Simulation summary

Crystal & Symmetry & System & Functional & Remark & Result \\
\hline
NbVAu2 & P4/mmm & +1.5% biaxial strain in the (110) plane & rSCAN & - & density of states within about 0.2 eV of the Fermi energy 1.073 states/eV per atom; mean Fermi velocity ⟨v$_{F}$⟩ 3.443 10⁵ m/s \\
tetragonal Pt$_{3}$AuZn$_{4}$ intermetallic & P4/mmm & - & r2SCAN+SOC & - & volume per atom 15 Å^3/atom \\
rhombohedral MoV$_{2}$S$_{6}$ (molybdenum vanadium sulfide) & R$\bar{3}$ & [11$\bar{2}$0] axis strained by +2.4%, remaining dimensions unchanged & optB88-vdW & - & density of states within about 0.2 eV of the Fermi energy 0.692 states/eV per atom \\
orthorhombic CuSnSb$_{2}$ (copper tin antimonide) & Cmmm & - & HSE & - & theoretical bandgap energy 0.0 eV \\
ThCr2Si2-type Co$_{2}$Si$_{2}$Sr & - & +0.5% isotropic strain within the (001) plane & HSE & - & lowest ω$_{opt}$(Γ) (< 0 if imaginary) 154.1 cm^-1 \\
tetragonal TiNbMoGe (titanium niobium molybdenum germanide) & P4mm & - & r²SCAN & - & volume per atom 16 Å^3/atom \\
tetragonal ordered In$_{0.5}$Al$_{0.5}$P & P$\bar{4}$m2 & at a pressure of 2 GPa & SevenNet-0 (machine-learned potential) & without LO-TO splitting & highest phonon wavenumber at q = 0 (without LO–TO splitting) 399 cm^-1 \\
tetragonal LaAu$_{2}$Ga$_{2}$ intermetallic & I4/mmm & - & SOGGA & without LO-TO splitting & highest phonon wavenumber at q = 0 (without LO–TO splitting) 236 cm^-1 \\